formula & system & theory & remark & result \\
\hline
O(Al)2 dangling-bond defect near the a-Al2O3/ML-MoS2 interface & distance from interface 1 into the amorphous Al2O3: 1.7 Å & TASK & one site in one model; one charge is only metastable; the glass itself may hold the carrier; the same calculation in HSE06 missed its lab check & transition level above valence band of monolayer MoS2 (0/-1) -0.03 eV \\
singly coordinated O bonded to one Hf near the a-HfO2/monolayer MoS2 interface & distance from interface 1 into the amorphous HfO2: 2.0 Å & HSE06+D3(BJ) & one site in one model; this method missed its lab check & transition level above valence band of monolayer MoS2 (+1/-1) 0.89 eV; transition level below conduction band of monolayer MoS2 (+1/-1) 1.23 eV; transition level above valence band of amorphous HfO2 (+1/-1) 1.72 eV; transition level below conduction band of amorphous HfO2 (+1/-1) 3.83 eV \\
an O vacancy near the interface of amorphous SiO2 on monolayer MoS2 & 2.7 Å into the amorphous SiO2 from interface 1, at a site bonded to 2 Si & r2SCAN+rVV10 & one site in one model; one charge is only metastable; the same calculation in HSE06 missed its lab check & transition level above valence band of monolayer MoS2 (+1/0) -0.43 eV \\
Mo vacancy near the interface of h-BN on monolayer MoS2 & 3.1 Å inside the 1L-MoS2 from interface 2, site with 6 bonds to S & TASK & one site in one model; the carrier is trapped on other atoms nearby; not converged with the cell's size; a broken-symmetry spin state; the same calculation in HSE06 missed its lab check & transition level above valence band of monolayer MoS2 (0/-1) 0.76 eV; transition level above valence band of monolayer MoS2 (-1/-2) 1.50 eV \\